Relaxed structures from a DFT study of Ir on Si's site at the Frank partial of interstitial type in Si (Fd-3m)

They can include metastable forms and reference structures, such as a clean host or a free molecule. Learned potentials proposed many of the starting structures, and made any amorphous part.

The defect in the dipole's cell (IrSi623, net moment 0.8 μB), relaxed in r2SCAN:
624
Lattice="20.0514 -20.3168 -0.0005 20.2121 20.3168 -0.0013 0 0 15.3992" pbc="T T T"
Si 25.358 -12.393 0.022
Si 18.643 -9.763 0.017
Si 14.123 -9.149 -0.001
Si 20.89 -9.019 0.039
Si 14.139 -6.761 0.04
Si 25.579 6.79 0.032
Si 18.802 9.018 0.039
Si 25.585 9.182 -0.002
Si 21.051 9.768 0.016
Si 14.334 12.4 0.023
Si 25.372 -10.05 0.061
Si 27.658 -9.523 0.105
Si 27.652 -7.14 0.122
Si 20.912 -6.671 0.08
Si 29.918 -6.559 0.134
Si 23.188 -5.992 0.103
Si 16.372 -5.893 0.067
Si 23.225 -3.624 0.144
Si 16.386 -3.514 0.119
Si 11.801 -2.81 0.119
Si 18.664 -2.736 0.131
Si 21.052 2.749 0.131
Ir 28.054 2.708 0.101
Si 23.334 3.522 0.123
Si 16.46 3.604 0.142
Si 23.346 5.906 0.065
Si 16.501 5.98 0.102
Si 9.778 6.56 0.133
Si 18.782 6.667 0.08
Si 12.044 7.141 0.121
Si 12.038 9.523 0.105
Si 14.324 10.055 0.061
Si 29.927 -4.162 0.183
Si 25.504 -2.938 0.174
Si 18.716 -0.364 0.194
Si 20.993 0.377 0.196
Si 14.171 2.896 0.169
Si 9.759 4.162 0.178
Si 25.491 -0.545 0.296
Si 14.178 0.475 0.281
Si 11.917 -0.293 0.425
Si 27.685 0.305 0.49
Si 8.297 -1.338 1.468
Si 31.345 1.375 1.462
Si 6.009 -1.135 1.593
Si 33.637 1.159 1.597
Si 19.737 -19.146 1.748
Si 35.822 -1.94 1.737
Si 33.709 -1.105 1.65
Si 5.951 1.128 1.655
Si 3.84 1.957 1.736
Si 37.801 1.98 1.73
Si 22.08 18.349 1.728
Si 19.931 19.159 1.746
Si 17.552 -15.994 1.833
Si 6.383 -4.765 1.837
Si 8.502 -3.634 1.837
Si 31.105 3.684 1.77
Si 33.262 4.787 1.814
Si 22.127 16.007 1.832
Si 24.115 -16.06 1.869
Si 19.748 -15.204 1.853
Si 26.442 -13.251 1.946
Si 13.074 -13.201 1.857
Si 19.749 -12.873 1.896
Si 15.259 -12.23 1.883
Si 21.985 -12.147 1.919
Si 15.271 -9.872 1.922
Si 10.81 -9.567 1.886
Si 17.499 -9.019 1.946
Si 10.857 -7.189 1.885
Si 33.323 -4.73 1.899
Si 35.619 -4.243 1.869
Si 26.832 3.534 1.869
Si 6.362 4.74 1.899
Si 26.747 6.003 1.934
Si 28.841 7.22 1.867
Si 22.2 9.026 1.944
Si 28.889 9.599 1.885
Si 24.427 9.887 1.919
Si 17.705 12.153 1.919
Si 24.431 12.245 1.884
Si 19.939 12.882 1.895
Si 26.613 13.225 1.862
Si 13.251 13.259 1.948
Si 19.932 15.213 1.852
Si 28.74 -10.441 2.034
Si 22.006 -9.813 1.962
Si 24.282 -9.189 1.989
Si 30.998 -7.495 2.045
Si 24.302 -6.827 2.025
Si 17.517 -6.657 1.988
Si 12.979 -6.027 1.969
Si 19.779 -5.885 2.009
Si 12.969 -3.592 2.034
Si 24.524 2.73 2.027
Si 19.926 5.891 2.007
Si 13.112 6.207 2.05
Si 22.19 6.664 1.983
Si 15.393 6.826 2.023
Si 8.696 7.495 2.043
Si 15.412 9.189 1.987
Si 17.688 9.817 1.961
Si 10.957 10.442 2.034
Si 26.584 -6.214 2.054
Si 26.616 -3.812 2.09
Si 19.812 -3.521 2.053
Si 22.099 -2.795 2.072
Si 15.23 -2.734 2.051
Si 22.123 -0.417 2.132
Si 17.575 0.422 2.127
Si 17.605 2.799 2.07
Si 10.795 3.156 2.138
Si 19.895 3.527 2.051
Si 13.075 3.8 2.085
Si 28.897 -3.174 2.152
Si 15.308 -0.339 2.178
Si 24.389 0.334 2.177
Si 28.779 -0.752 2.417
Si 10.879 0.719 2.425
Si 8.825 -0.069 3.331
Si 30.828 0.086 3.32
Si 5.03 -1.924 3.54
Si 34.631 1.942 3.538
Si 32.511 -1.576 3.572
Si 2.874 -1.158 3.643
Si 36.788 1.174 3.643
Si 7.152 1.597 3.574
Si 20.752 -18.342 3.677
Si 36.828 -1.14 3.659
Si 2.839 1.156 3.661
Si 34.478 4.235 3.731
Si 18.916 18.354 3.675
Si 20.826 -16 3.772
Si 23.044 -15.263 3.797
Si 16.444 -15.229 3.756
Si 16.425 -12.907 3.803
Si 23.076 -12.949 3.841
Si 18.639 -12.101 3.824
Si 11.954 -10.229 3.812
Si 9.708 -6.537 3.799
Si 5.179 -4.214 3.752
Si 9.727 -4.146 3.786
Si 32.243 -3.869 3.821
Si 7.445 3.882 3.821
Si 29.96 4.166 3.77
Si 29.983 6.561 3.788
Si 32.117 7.723 3.787
Si 25.59 9.164 3.839
Si 27.741 10.252 3.809
Si 21.051 12.108 3.824
Si 27.785 12.618 3.791
Si 23.263 12.919 3.804
Si 16.614 12.958 3.841
Si 23.223 15.241 3.763
Si 16.638 15.272 3.796
Si 18.855 16.011 3.772
Si 25.357 -12.394 3.872
Si 25.372 -10.051 3.911
Si 18.646 -9.76 3.867
Si 14.115 -9.163 3.85
Si 20.895 -9.012 3.89
Si 14.134 -6.771 3.891
Si 20.921 -6.661 3.931
Si 16.368 -5.898 3.917
Si 27.901 2.81 3.925
Si 23.35 3.52 3.95
Si 23.346 5.901 3.907
Si 18.782 6.666 3.928
Si 25.584 6.762 3.863
Si 18.802 9.018 3.889
Si 21.051 9.767 3.865
Si 14.324 10.055 3.911
Si 14.334 12.399 3.873
Si 27.658 -9.524 3.957
Si 27.653 -7.143 3.975
Si 29.921 -6.566 3.989
Si 23.2 -5.974 3.953
Si 29.932 -4.172 4.038
Si 23.244 -3.598 3.994
Si 16.383 -3.518 3.969
Si 25.53 -2.891 4.022
Si 11.8 -2.811 3.969
Si 18.661 -2.738 3.981
Si 18.712 -0.366 4.046
Si 20.988 0.375 4.046
Si 21.059 2.747 3.973
Si 14.171 2.895 4.02
Si 16.459 3.603 3.992
Si 9.759 4.162 4.028
Si 16.501 5.979 3.951
Si 9.778 6.56 3.984
Si 12.044 7.14 3.972
Si 12.039 9.523 3.956
Si 25.522 -0.468 4.133
Si 14.178 0.475 4.131
Si 11.917 -0.294 4.275
Si 27.788 0.292 4.278
Si 8.296 -1.338 5.318
Si 31.368 1.352 5.313
Si 6.008 -1.134 5.443
Si 33.657 1.153 5.444
Si 33.72 -1.11 5.499
Si 5.95 1.128 5.505
Si 19.735 -19.146 5.597
Si 35.83 -1.945 5.585
Si 3.839 1.957 5.587
Si 37.799 1.98 5.577
Si 22.078 18.349 5.577
Si 19.929 19.159 5.595
Si 24.115 -16.06 5.719
Si 17.547 -15.994 5.676
Si 19.745 -15.204 5.699
Si 13.076 -13.205 5.709
Si 19.751 -12.872 5.745
Si 15.26 -12.23 5.732
Si 10.808 -9.572 5.735
Si 10.856 -7.192 5.734
Si 6.382 -4.766 5.686
Si 33.325 -4.73 5.749
Si 35.621 -4.246 5.719
Si 8.501 -3.633 5.686
Si 31.181 3.653 5.673
Si 6.361 4.739 5.749
Si 33.298 4.785 5.68
Si 28.841 7.212 5.725
Si 28.887 9.593 5.734
Si 24.433 12.238 5.729
Si 19.94 12.881 5.745
Si 26.612 13.225 5.71
Si 19.932 15.213 5.701
Si 22.126 16.008 5.681
Si 26.442 -13.252 5.796
Si 21.986 -12.145 5.769
Si 15.272 -9.873 5.772
Si 22.009 -9.81 5.811
Si 24.285 -9.184 5.838
Si 17.5 -9.018 5.795
Si 17.519 -6.656 5.838
Si 12.977 -6.03 5.818
Si 26.724 6.039 5.807
Si 22.192 6.66 5.831
Si 22.202 9.023 5.791
Si 15.413 9.189 5.838
Si 17.689 9.816 5.811
Si 24.431 9.877 5.763
Si 17.705 12.152 5.769
Si 13.251 13.259 5.797
Si 28.741 -10.442 5.885
Si 31 -7.497 5.898
Si 24.307 -6.82 5.875
Si 26.587 -6.203 5.901
Si 19.781 -5.882 5.859
Si 26.622 -3.795 5.938
Si 12.968 -3.593 5.884
Si 19.814 -3.518 5.902
Si 22.102 -2.789 5.921
Si 15.229 -2.735 5.901
Si 24.478 2.745 5.9
Si 17.609 2.798 5.918
Si 19.902 3.526 5.897
Si 26.735 3.6 5.864
Si 13.077 3.8 5.936
Si 19.927 5.89 5.855
Si 13.113 6.207 5.9
Si 15.394 6.825 5.874
Si 8.696 7.495 5.894
Si 10.957 10.44 5.886
Si 28.901 -3.153 5.995
Si 22.129 -0.412 5.979
Si 15.307 -0.339 6.029
Si 24.396 0.348 6.031
Si 17.574 0.422 5.978
Si 10.796 3.156 5.988
Si 28.81 -0.716 6.282
Si 10.879 0.719 6.275
Si 8.824 -0.068 7.18
Si 30.856 0.087 7.187
Si 5.028 -1.923 7.389
Si 32.528 -1.58 7.424
Si 7.151 1.597 7.424
Si 34.638 1.941 7.392
Si 20.749 -18.343 7.527
Si 2.872 -1.158 7.493
Si 36.83 -1.142 7.51
Si 2.836 1.156 7.511
Si 36.793 1.173 7.494
Si 18.918 18.353 7.526
Si 20.823 -16 7.62
Si 23.042 -15.263 7.645
Si 16.461 -15.228 7.611
Si 9.707 -6.537 7.648
Si 5.177 -4.213 7.6
Si 9.727 -4.146 7.634
Si 29.965 4.168 7.627
Si 34.505 4.233 7.595
Si 29.986 6.561 7.643
Si 32.121 7.723 7.638
Si 27.784 12.617 7.639
Si 23.264 12.916 7.649
Si 23.223 15.24 7.61
Si 16.639 15.271 7.647
Si 18.856 16.01 7.622
Si 16.428 -12.905 7.653
Si 23.077 -12.949 7.691
Si 25.357 -12.393 7.721
Si 18.641 -12.098 7.673
Si 11.955 -10.229 7.661
Si 18.648 -9.758 7.716
Si 14.116 -9.163 7.699
Si 20.897 -9.009 7.739
Si 14.135 -6.771 7.74
Si 32.246 -3.869 7.671
Si 7.444 3.882 7.67
Si 25.571 6.78 7.733
Si 18.804 9.017 7.739
Si 25.584 9.176 7.696
Si 21.053 9.764 7.714
Si 27.741 10.252 7.659
Si 21.052 12.106 7.673
Si 14.335 12.4 7.723
Si 16.615 12.957 7.691
Si 25.373 -10.049 7.76
Si 27.658 -9.52 7.805
Si 27.654 -7.137 7.823
Si 20.923 -6.658 7.78
Si 29.919 -6.555 7.836
Si 23.202 -5.97 7.802
Si 16.369 -5.897 7.766
Si 23.245 -3.594 7.844
Si 16.384 -3.517 7.818
Si 11.8 -2.811 7.819
Si 18.663 -2.737 7.831
Si 21.05 2.749 7.832
Si 27.898 2.826 7.825
Si 23.329 3.528 7.824
Si 16.466 3.603 7.843
Si 23.337 5.908 7.765
Si 16.503 5.979 7.801
Si 9.778 6.559 7.833
Si 18.784 6.665 7.779
Si 12.044 7.14 7.822
Si 12.04 9.522 7.806
Si 14.324 10.055 7.761
Si 29.933 -4.157 7.886
Si 25.532 -2.885 7.873
Si 18.715 -0.365 7.895
Si 20.992 0.377 7.897
Si 14.175 2.895 7.87
Si 9.759 4.162 7.878
Si 25.521 -0.463 7.986
Si 14.178 0.475 7.981
Si 11.917 -0.294 8.125
Si 27.782 0.304 8.136
Si 8.295 -1.337 9.167
Si 31.377 1.357 9.177
Si 6.007 -1.135 9.292
Si 33.664 1.154 9.3
Si 19.735 -19.146 9.449
Si 35.833 -1.945 9.438
Si 33.724 -1.11 9.355
Si 5.949 1.128 9.354
Si 3.838 1.956 9.436
Si 37.798 1.979 9.431
Si 22.078 18.348 9.428
Si 19.93 19.158 9.447
Si 17.554 -15.995 9.532
Si 6.382 -4.763 9.534
Si 8.501 -3.632 9.535
Si 31.19 3.658 9.529
Si 33.306 4.788 9.53
Si 22.127 16.006 9.53
Si 24.113 -16.06 9.568
Si 19.75 -15.203 9.551
Si 26.442 -13.252 9.645
Si 13.081 -13.202 9.56
Si 19.752 -12.872 9.594
Si 15.263 -12.228 9.582
Si 21.987 -12.144 9.618
Si 15.274 -9.871 9.621
Si 10.809 -9.569 9.585
Si 17.502 -9.016 9.644
Si 10.857 -7.19 9.582
Si 33.324 -4.729 9.601
Si 35.621 -4.246 9.569
Si 6.36 4.74 9.598
Si 28.843 7.217 9.58
Si 22.2 9.026 9.645
Si 28.888 9.598 9.583
Si 24.425 9.889 9.617
Si 17.706 12.152 9.619
Si 24.43 12.246 9.58
Si 19.94 12.88 9.594
Si 26.61 13.229 9.557
Si 13.251 13.26 9.647
Si 19.933 15.212 9.551
Si 28.741 -10.441 9.732
Si 22.01 -9.809 9.661
Si 24.286 -9.182 9.687
Si 30.999 -7.492 9.745
Si 24.308 -6.819 9.724
Si 17.52 -6.654 9.687
Si 12.978 -6.028 9.667
Si 19.782 -5.88 9.708
Si 12.969 -3.592 9.733
Si 19.926 5.891 9.709
Si 26.724 6.049 9.669
Si 13.113 6.206 9.749
Si 22.19 6.662 9.69
Si 15.394 6.825 9.723
Si 8.696 7.495 9.742
Si 15.413 9.189 9.687
Si 17.689 9.816 9.661
Si 10.956 10.444 9.734
Si 26.588 -6.2 9.751
Si 26.624 -3.791 9.79
Si 19.816 -3.516 9.751
Si 28.901 -3.144 9.846
Si 22.104 -2.786 9.772
Si 15.23 -2.734 9.75
Si 22.132 -0.409 9.83
Si 17.577 0.423 9.828
Si 24.484 2.749 9.763
Si 17.612 2.799 9.774
Si 10.796 3.156 9.837
Si 19.907 3.527 9.76
Si 26.74 3.612 9.763
Si 13.076 3.8 9.784
Si 15.309 -0.338 9.878
Si 24.399 0.352 9.888
Si 28.806 -0.705 10.144
Si 10.878 0.719 10.124
Si 8.824 -0.069 11.03
Si 30.851 0.099 11.05
Si 5.03 -1.925 11.24
Si 32.52 -1.575 11.275
Si 2.873 -1.159 11.343
Si 36.79 1.173 11.347
Si 7.151 1.597 11.273
Si 34.633 1.942 11.252
Si 20.751 -18.343 11.378
Si 36.829 -1.141 11.363
Si 2.838 1.155 11.361
Si 18.917 18.353 11.378
Si 20.826 -16 11.472
Si 23.044 -15.263 11.496
Si 16.46 -15.227 11.462
Si 16.43 -12.905 11.503
Si 23.076 -12.949 11.54
Si 18.643 -12.098 11.522
Si 11.958 -10.224 11.51
Si 14.118 -9.16 11.548
Si 9.708 -6.533 11.496
Si 5.179 -4.215 11.451
Si 9.727 -4.143 11.483
Si 32.242 -3.866 11.521
Si 7.444 3.882 11.519
Si 29.976 4.176 11.479
Si 34.501 4.236 11.451
Si 29.991 6.57 11.496
Si 32.124 7.729 11.487
Si 25.583 9.186 11.546
Si 27.739 10.264 11.504
Si 21.051 12.109 11.524
Si 27.783 12.627 11.486
Si 23.263 12.919 11.502
Si 16.614 12.957 11.541
Si 23.223 15.241 11.462
Si 16.639 15.272 11.497
Si 18.856 16.01 11.472
Si 25.357 -12.393 11.57
Si 25.372 -10.05 11.609
Si 18.649 -9.757 11.565
Si 20.897 -9.01 11.588
Si 14.136 -6.768 11.589
Si 20.923 -6.659 11.629
Si 16.37 -5.896 11.615
Si 23.345 5.908 11.621
Si 18.782 6.667 11.63
Si 25.572 6.795 11.589
Si 18.802 9.018 11.589
Si 21.051 9.767 11.566
Si 14.324 10.055 11.61
Si 14.334 12.4 11.572
Si 27.659 -9.522 11.653
Si 27.653 -7.14 11.671
Si 29.918 -6.554 11.685
Si 23.201 -5.971 11.652
Si 29.928 -4.154 11.738
Si 23.246 -3.595 11.694
Si 16.385 -3.515 11.668
Si 25.532 -2.885 11.725
Si 11.801 -2.809 11.668
Si 18.664 -2.736 11.68
Si 18.719 -0.363 11.745
Si 21.071 2.751 11.694
Si 27.916 2.838 11.726
Si 14.172 2.895 11.719
Si 23.366 3.527 11.703
Si 16.46 3.604 11.692
Si 9.759 4.163 11.727
Si 16.502 5.98 11.651
Si 9.778 6.56 11.682
Si 12.044 7.141 11.671
Si 12.039 9.523 11.654
Si 25.523 -0.461 11.843
Si 20.997 0.379 11.75
Si 14.179 0.475 11.83
Si 11.917 -0.293 11.974
Si 27.781 0.31 12.006
Si 8.296 -1.338 13.017
Si 31.356 1.378 13.043
Si 6.009 -1.135 13.143
Si 33.713 -1.106 13.207
Si 5.951 1.127 13.204
Si 33.645 1.157 13.155
Si 19.736 -19.146 13.299
Si 35.825 -1.942 13.289
Si 3.84 1.956 13.286
Si 37.8 1.98 13.281
Si 22.079 18.349 13.279
Si 19.931 19.159 13.297
Si 24.115 -16.06 13.418
Si 17.552 -15.994 13.383
Si 19.748 -15.204 13.402
Si 13.085 -13.195 13.408
Si 19.75 -12.873 13.445
Si 15.266 -12.226 13.43
Si 10.812 -9.558 13.432
Si 10.858 -7.182 13.431
Si 6.383 -4.765 13.386
Si 33.323 -4.729 13.449
Si 35.619 -4.245 13.418
Si 8.502 -3.633 13.386
Si 31.164 3.691 13.407
Si 6.361 4.74 13.448
Si 33.298 4.795 13.383
Si 28.843 7.249 13.424
Si 28.889 9.62 13.425
Si 24.431 12.247 13.432
Si 19.94 12.882 13.445
Si 26.613 13.226 13.41
Si 19.932 15.213 13.402
Si 22.127 16.007 13.381
Si 26.442 -13.251 13.495
Si 21.986 -12.147 13.468
Si 15.275 -9.868 13.47
Si 22.007 -9.812 13.51
Si 24.284 -9.187 13.536
Si 17.502 -9.015 13.493
Si 17.52 -6.653 13.536
Si 12.98 -6.025 13.517
Si 26.741 6.058 13.509
Si 22.19 6.665 13.54
Si 22.2 9.027 13.495
Si 15.412 9.19 13.537
Si 17.688 9.817 13.511
Si 24.426 9.889 13.47
Si 17.705 12.153 13.469
Si 13.25 13.26 13.496
Si 28.74 -10.441 13.582
Si 30.998 -7.493 13.593
Si 24.304 -6.825 13.573
Si 26.586 -6.209 13.598
Si 19.782 -5.881 13.557
Si 26.619 -3.806 13.638
Si 12.97 -3.59 13.583
Si 19.816 -3.516 13.6
Si 22.104 -2.787 13.622
Si 15.231 -2.733 13.6
Si 17.606 2.799 13.619
Si 24.559 2.755 13.648
Si 19.897 3.527 13.603
Si 13.075 3.8 13.634
Si 19.926 5.891 13.558
Si 13.112 6.207 13.599
Si 15.393 6.826 13.573
Si 8.696 7.495 13.592
Si 10.957 10.443 13.583
Si 28.894 -3.143 13.697
Si 22.14 -0.407 13.681
Si 15.309 -0.338 13.728
Si 17.576 0.423 13.676
Si 10.795 3.156 13.686
Si 26.871 3.636 13.746
Si 24.411 0.35 13.752
Si 28.753 -0.706 14.03
Si 10.879 0.719 13.974
Si 8.825 -0.069 14.88
Si 30.82 0.089 14.894
Si 5.031 -1.925 15.09
Si 32.505 -1.577 15.123
Si 7.152 1.597 15.123
Si 34.633 1.943 15.098
Si 20.752 -18.342 15.227
Si 2.874 -1.158 15.193
Si 36.828 -1.141 15.212
Si 2.839 1.156 15.211
Si 36.789 1.174 15.196
Si 18.916 18.354 15.227
Si 20.826 -16 15.322
Si 23.044 -15.263 15.346
Si 16.455 -15.229 15.314
Si 9.709 -6.536 15.348
Si 5.179 -4.215 15.302
Si 9.728 -4.145 15.334
Si 34.495 4.236 15.298
Si 29.828 4.273 15.282
Si 30.02 6.623 15.33
Si 32.139 7.76 15.333
Si 27.786 12.621 15.34
Si 23.223 15.241 15.312
Si 16.638 15.273 15.347
Si 18.855 16.011 15.322
Si 16.425 -12.907 15.354
Si 23.076 -12.949 15.391
Si 18.638 -12.103 15.373
Si 11.966 -10.203 15.359
Si 32.242 -3.869 15.371
Si 7.444 3.882 15.369
Si 27.743 10.256 15.359
Si 21.052 12.109 15.374
Si 23.264 12.919 15.354
Si 16.614 12.958 15.391
